Task: estimate the HSE06 hybrid DFT result for the point defect Al<sub>Nb</sub>[0] in NbMoAlC [P6<sub>3</sub>mc] (32-atom supercell).
Answer: N(E) within ~0.4 eV of E<sub>F</sub> 0.327 states/eV per atom

Task: estimate the HSE06 hybrid DFT result for the (0 0 1) face of RbMnO<sub>4</sub> [Pnma] (3.8-Å-thick slab).
Answer: surface formation energy 0.1 J/m²

Task: estimate the SCAN result for monoclinic ZrMo<sub>2</sub>O<sub>8</sub> [C2/c].
Answer: median photon energy hν for optical transitions 6.844 eV

Q: What does MACE-MPA-0 (machine-learned potential) give for the (1 0 1) face of Y<sub>3</sub>RuNi<sub>2</sub> [P4/mmm] (12.7-Å-thick slab)?
A: The surface formation energy is 1.4 J/m².

Task: estimate the r2SCAN meta-GGA result for the (100) surface of Cd5STe4 [I-4m2] (6.8 Å film).
Answer: surface formation energy 0.3 J/m²

Task: estimate the optB88-vdW+SOC result for the point defect Sb<sub>Se</sub> (4-fold site) in Np<sub>2</sub>Se<sub>5</sub> [P4<sub>2</sub>/nmc] (10% Sb-doped).
Answer: N(E) within ~0.4 eV of E<sub>F</sub> 1.507 states/eV per atom, M<sub>tot</sub> per cell 10.34 Bohr magnetons, maximum site-projected spin moment 3.004 Bohr magnetons and maximum absolute local orbital moment 3.172 Bohr magnetons

Task: estimate the r2SCAN+SOC result for the point defect Ge<sub>Zn</sub>[0] (site 1 of 2) in Zn<sub>3</sub>GeSb<sub>4</sub> [I-42m] (32-atom supercell).
Answer: N(E) within ~0.4 eV of E<sub>F</sub> 0.375 states/eV per atom

Q: What does DD-r2SCANH give for the point defect Te<sub>I</sub> in Cs<sub>2</sub>LiCrI<sub>6</sub> [P-3m1] (substituted fraction x = 1/18) (remark: doubtful)?
A: The computed maximum bandgap in the neighbourhood of the Fermi energy is 2.287 eV.

Q: What does r2SCAN meta-GGA give for a neutral Al vacancy (site 3 of 3) in IrRh4Al5 [P4/mmm] (40-atom cell)?
A: The N(E) within ~0.4 eV of E<sub>F</sub> is 0.187 states/eV per atom.

Task: estimate the DFT (PBEsol) result for the (0 1 0) face of Mg<sub>2</sub>ZnSi [Amm2] (11.7-Å-thick slab).
Answer: surface formation energy 1.0 J/m²

Q: What does DFT (PBEsol) give for the (1 0 0) face of In<sub>5</sub>P<sub>2</sub>AsSb<sub>2</sub> [Imm2] (8.7-Å-thick slab)?
A: The surface formation energy is 0.5 J/m².

Q: What does r2SCAN+D3(BJ) give for S substituting for Se (site 8 of 8) in In5Ga3Se8 [Pm] (12.5% S)?
A: The unit-cell parameter a is 6.753 Å, the length of lattice vector b is 3.894 Å, the lattice constant c is 16.56 Å, the average distance from the impurity site to the 3 nearest atoms is 2.522 Å and the relative change in volume per atom is -1.431 %.

Task: estimate the r2SCAN+rVV10 result for the point defect Al<sub>Ge</sub> in Ba<sub>3</sub>NiGe<sub>2</sub>O<sub>8</sub> [P-3m1] (substituted fraction x = 1/4).
Answer: M<sub>tot</sub> per cell 5 Bohr magnetons and maximum site-projected spin moment 1.962 Bohr magnetons

Q: What does r2SCAN meta-GGA give for the point defect Zn<sub>Pt</sub> (4-fold site) in Sr<sub>2</sub>IrPt<sub>3</sub>Al<sub>4</sub> [C222] (substituted fraction x = 1/9)?
A: The unit-cell parameter a is 6.083 Å, the length of lattice vector b is 6.189 Å, the lattice constant c is 10.37 Å, the average distance from the impurity site to the 4 nearest atoms is 2.533 Å and the relative change in volume per atom is 0.624 %.

Task: estimate the DFT (PBEsol) result for the (010) surface of PdTeSe [P21/m] (5.9 Å film).
Answer: N(E) within ~0.2 eV of E<sub>F</sub> 0.369 states/eV per atom

Q: What does DFT-LDA give for the (1 0 1) face of Ca<sub>4</sub>SnP [P4/mmm] (12.3-Å-thick slab)?
A: The N(E) within ~0.2 eV of E<sub>F</sub> is 0.528 states/eV per atom.